{"compound": "θ-Al₂O₃", "system": "complex formed by an O vacancy defect and substitutional Si on the Al site, charge 0, spin 1/2, on the Al site with 4 O at a mean 1.77 Å and the O site with 3 Al at a mean 1.79 Å, about C1 symmetry, nucleus: Al with 3 O at 1.81 to 1.87 Å and 1 Si at 2.45 Å, 2.99 Å from the atom with the most spin", "method": "r2SCAN on HSE06 geometries", "quadrupole coupling eQVzz/h of ²⁷Al [MHz]": -7.23, "net spin on the atom (in its Voronoi cell) [electrons]": 0.226}
{"compound": "AlN", "system": "complex formed by substitutional Li on the Al site and substitutional Be on the Al site, charge -1, spin 1, about C1 symmetry, nucleus: Al with 4 N at 1.85 to 1.92 Å, 3.09 Å from the atom with the most spin", "method": "HSE06", "remark": "the sign means little, as η is near 1", "quadrupole coupling eQVzz/h of ²⁷Al [MHz]": 6.52, "field-gradient asymmetry η": 0.95}